Calculated properties

rhombohedral SnCd4S4Te in R3m, No. 160 was studied in GGA-PBEsol (remark: doubtful), where its mean density of states in a window of roughly ±0.2 eV centred on EF equals 0.142 states/eV per atom.
Within OFR2, orthorhombic Cu4Ni3Ru in Cmm2, No. 35 is found to have a mean density of states in a window of roughly ±0.2 eV centred on EF of 1.095 states/eV per atom, a spin polarization near EF of -33.15 % and a maximum spin magnetic moment on a single atom of 0.381 μB.